## monoclinic (P21/c) Hf0.5Zr0.5O2 with Sc on 12.5% of the cation sites and compensating vacancies on 3.12% of the O sites, stress-free, one quasi-random Hf14Zr14Sc4O62 cell
r2SCAN+rVV10 results
effective coordination number of O: 3.4
mean bond length of O: 2.127 Å

## amorphous Si3N4 with 4.3 NH2 and 4.3 NH per nm², tricarbonyl(trimethylenemethane)ruthenium adsorbed on a full inhibitor layer of acetylacetone (enol) (bound by Hacac + NH2* → C5H7O2* + NH3; 3.4 per nm²), less one molecule per cell,, 1.16 nm² cell
r2SCAN+rVV10 results
remark: one patch of a glass that a learned potential made; the slab has a lower form
shortest distance from the molecule's O to the surface's H: 2.37 Å
height of the precursor's Ru above the undisturbed layer's top heavy atom: 0.5 Å
net Bader charge of the adsorbed molecule: -0.03 e

## oxygen vacancy near the a-HfO2/a-InGaZnO4 interface, 0.5 Å into the amorphous InGaZnO4 from interface 2, total charge 0, reaction: the O vacancy + H2 → 2 H on its cations
HSE results
remark: one path at one site in one model; the H2 is bound to the site; not checked against measurements
energy of the transition state relative to the neutral site alone and H2 in the gas: 1.36 eV
energy of the final state relative to the neutral site alone and H2 in the gas: 0.65 eV

## monoclinic HfO2, Ru_i, spin magnetic moments of 1 and 0 μB in charge states -1 and -2, respectively
HSE results
remark: one charge is never the lowest (negative U); such barriers missed their lab check, and real ones can be far lower
classical capture barrier from the configuration-coordinate curves (electron capture at charge -1): 0.00 eV
Marcus capture barrier (electron capture at charge -1): 0.00 eV

## the reaction CH3C(CH2)(CH3)N* → CH3C(CH3)N* + CH2* on Mo(111)
harmonic transition-state theory on RPBE//rev-vdW-DF2 results
log10 of the forward rate constant in s⁻¹ (200 °C): 7.4
log10 of the forward rate constant in s⁻¹ (300 °C): 8.5
log10 of the forward rate constant in s⁻¹ (400 °C): 9.2
log10 of the backward rate constant in s⁻¹ (300 °C, per site at unit coverages): 4.5

## the gas-phase reaction AlMe2(NHiPr) → AlHMe2 + HN=CMe2
ωB97M-V//PBE0-D3(BJ) results
remark: not checked against measurements; the saddle lies below the separated products
activation enthalpy at 298 K (one step): 134.7 kJ/mol
Gibbs energy of activation at 298 K and 1 bar (one step): 139 kJ/mol
Gibbs energy of activation at 500 K and 1 bar (one step): 140 kJ/mol
Gibbs energy of activation at 700 K and 1 bar (one step): 141 kJ/mol

## substitutional F on the Se site in freestanding 2H-WSe2 monolayer
dielectric-dependent range-separated hybrid r2SCAN results
remark: such values missed their lab check
transition level above valence band (+1/0): 1.21 eV
transition level below conduction band (+1/0): 1.37 eV
transition level relative to the vacuum level (+1/0): -4.56 eV
transition level above valence band (0/-1): 2.22 eV
transition level below conduction band (0/-1): 0.35 eV
transition level relative to the vacuum level (0/-1): -3.54 eV

## LiNbO3 (R3c), LiNbO3-type structure, in tension along [2-1-10], other stresses relaxed
r²SCAN results
remark: not checked against measurements
engineering tensile strain at the peak stress: 8.1 %